DFT results

Within rev-vdW-DF2, SiBr4 (solid) (molecular crystal, space group Pa-3, 8 formula units per primitive cell) is found to have an average length of the Si–Br bonds of 2.216 Å and a shortest Br···Br contact between neighboring molecules of 3.86 Å.